{"formula": "hydroxylated monoclinic HfO2(-111) surface with 2.3 terminal and 2.3 bridging OH groups per nm²", "case": "reaction O-H* + Ru(tmm)(CO)3 → O-Ru(CO)3(tmm·H)* (Ru(tmm)(CO)3 = tricarbonyl(trimethylenemethane)ruthenium), cell footprint 1.31 nm²", "xc": "r2SCAN+rVV10", "remark": "includes a surface proton's move; the reference surface relaxed to a lower form; the surface rearranged as it relaxed", "length of the new H-C bond in the product [Å]": 1.09, "length of the new Ru-O bond in the product [Å]": 2.10}
{"formula": "Si0.5Ge0.5(100), with OH on each dimer's Si and H on its Ge, on alternate sides of the row", "case": "reaction Ge-H* + Ru(tmm)(CO)3 → Ge-Ru(CO)3(tmm·H)* (Ru(tmm)(CO)3 = tricarbonyl(trimethylenemethane)ruthenium), 1.22 nm² cell", "xc": "r2SCAN+rVV10", "remark": "one random arrangement of the alloy", "length of the new H-C bond in the product [Å]": 1.09, "length of the new Ru-Ge bond in the product [Å]": 2.72}
{"formula": "amorphous Si3N4 with 4.3 NH2 and 4.3 NH per nm², carrying the product of Ru(PhEt)(Et-chd) → Ru(PhEt)* + Et-chd", "case": "reaction Ru(PhEt)* + H2 → RuH(PhEt·H)*, cell footprint 1.16 nm²", "xc": "r2SCAN+rVV10", "remark": "its edge-sharing tetrahedra may be unusually reactive; one patch of a glass that a learned potential made; the path runs on past a lower product; the precursor's own reaction is doubtful; the reference surface relaxed to a lower form; the slab has a lower form; the surface rearranged as it relaxed", "length of the new H-C bond in the product [Å]": 1.09, "length of the new Ru-H bond in the product [Å]": 1.68}
{"formula": "(101) surface of α-cristobalite SiO2 at a coverage of 4.9 NH2 nm⁻²", "case": "reaction N-H* + Ru(tmm)(CO)3 → N-Ru(CO)3(tmm·H)* (Ru(tmm)(CO)3 = tricarbonyl(trimethylenemethane)ruthenium), cell footprint 1.63 nm²", "xc": "r2SCAN+rVV10", "remark": "the slab has a lower form; the surface is metastable, as it has a lower form", "length of the new H-C bond in the product [Å]": 1.09, "length of the new Ru-N bond in the product [Å]": 2.13}
{"formula": "Co native oxide surface model: wurtzite CoO(0001), 5.7 OH/nm², all bridging", "case": "reaction O-H* + Mo(PhEt)2 → O-Mo(PhEt)(PhEt·H)* (Mo(PhEt)2 = bis(ethylbenzene)molybdenum), cell footprint 1.40 nm²", "xc": "r2SCAN+rVV10", "length of the new H-C bond in the product [Å]": 1.12, "length of the new Mo-O bond in the product [Å]": 1.97}
{"formula": "AlN(0001), with NH2 on three in four of the top Al atoms and NH3 on the rest, carrying the product of Ru(chd)(CO)3 → Ru(chd)(CO)2* + CO", "case": "reaction Ru(chd)(CO)2* + H2 → RuH(CO)2(chd·H)*, cell footprint 1.00 nm²", "xc": "r2SCAN+rVV10", "remark": "the polar slab has an unscreened field; the surface rearranged as it relaxed", "length of the new H-C bond in the product [Å]": 1.16, "length of the new Ru-H bond in the product [Å]": 1.66}